Calculated properties

Crystal & Space group & Method & Result \\
\hline
MgLaAgSn$_2$ & #119 & PET-MAD-S 1.6 (machine-learned potential) & E$_{form}$ -0.54 eV per atom \\
Ti$_3$Ni$_2$Si$_3$Ge & #8 & HSE06 & atomic volume 13.7 Å³ per atom \\